[r2SCAN meta-GGA] TaNbP2 in No. 44, hafnium dopant on a tantalum site, x_Hf = 20%: length of lattice vector a = 3.335 Å, b-axis lattice constant = 3.355 Å, c = 11.47 Å, doped-site bond distance d_avg, averaged over the 6 nearest neighbours = 2.580 Å, per-atom volume change ΔV/V0 = 1.292 %
[DFT (PBE)] Sc2Pt3Si2, thin film exposing the (010) face, thickness ≈ 9 Å, Lu substituted for the outermost Sc: DOS within ~0.2 eV of EF = 0.468 states/eV per atom
[MACE-MPA-0 (machine-learned potential)] CoNiSi4 in No. 123, manganese dopant on a nickel site, on 1 of 4 sublattice sites: substitution energy = 0.57 eV
[SevenNet-0+D3(BJ) (machine-learned potential)] GaAl2P3 in No. 156, neutral aluminum vacancy (site 1 of 2), vs. pure elements, 24 atoms/cell: E_f = 3.40 eV
[AM05] CrCTe in Pmn21, (100) surface, 5.1 Å film: net magnetization = 0.70 μ_B/atom
[DFT (PBE)] defect chalcopyrite zinc gallium telluride in No. 82, indium dopant on a gallium site (site 1 of 2), on 1 of 10 sublattice sites: length of lattice vector a = 6.088 Å, c = 12.05 Å, doped-site bond distance d_avg, averaged over the 4 nearest neighbours = 2.822 Å, per-atom volume change ΔV/V0 = 1.211 %
[PBE0] K4Br3Cl in Im-3m: theoretical bandgap energy = 6.24 eV
[DFT (PBEsol)] HfZrCN in No. 160, neutral hafnium self-interstitial, supercell of 28 atoms: DOS within ~0.4 eV of EF = 0.262 states/eV per atom
[DFT (PBEsol)] CrMoB4 in No. 71: average bond length from Cr to its 12 closest atoms = 2.331 Å
[DFT (PBE)] Zr3GeSi2N8 in No. 6 (remark: doubtful): direction-averaged hole mass mh (harmonic mean) = 1.534 m_0
[DFT (PBE)] LaYGeO5 in No. 7, nitrogen dopant on an oxygen site (site 4 of 10), on 1 of 20 sublattice sites: total magnetization of the cell = 1 μ_B, largest local magnetic moment (spin contribution) = 0.536 μ_B
[EAM (force field)] NiAg2Cu3 in No. 12: bulk elastic modulus = 123 GPa
[DFT (PBEsol)] Na6ZnSe4 in P63mc: E_form = -0.99 eV per atom
[r2SCAN meta-GGA] GaAl2Sb3(010) surface in No. 44, 6.5-Å-thick slab: theoretical bandgap energy = 0.28 eV
[DFT (PBE)] MnNi2Ge2 in Cmcm, (001) surface, 4.8 Å film (remark: doubtful): work function = 4.69 eV
[DFT (PBE)] HfTiIr2Si4 in Pm, neutral Hf vacancy, 32-atom cell: DOS within ~0.4 eV of EF = 0.503 states/eV per atom
[r2SCAN meta-GGA] LaIr3B2 in No. 191: length of lattice vector a = 5.555 Å, c = 3.118 Å, D_calc = 14.69 g/cm^3, mean NN distance = 2.384 Å, average bond length from La to its 20 closest atoms = 3.185 Å [expt.: a = 5.543, c = 3.116 Å (CeCo3B2 type)]
[DFT (PBEsol)] Ti4Ta2MoWSi8 in No. 38: E_form = -0.43 eV per atom
[DFT (PBEsol)] Si (elemental silicon) in No. 206, (110) surface, hydrogen-terminated film, 9.4 Å thick: CBM depth below vacuum = 4.01 eV
[DFT (PBEsol)] SeS3 in No. 229: E_form = 0.34 eV per atom
[revTPSS] HfZrGe2O8 in P422 (remark: doubtful: it includes the strain energy of another functional's geometry): E_form = -2.61 eV per atom
[DFT (PBE)] TiVCo2Si2 in No. 31, neutral silicon-on-cobalt antisite (site 2 of 2), vs. pure elements, 24 atoms/cell: E_f = 0.76 eV
[PET-MAD-S 1.6 (machine-learned potential)] TiNb2Mo4 in No. 8, neutral niobium-on-titanium antisite, vs. pure elements, 28 atoms/cell: E_f = -0.02 eV
[PBE+D3(BJ)] Sb2SeTe2 in No. 160, two-dimensional (2D) nanosheet, 1 layer thick (remark: doubtful): VBM depth below vacuum = 4.88 eV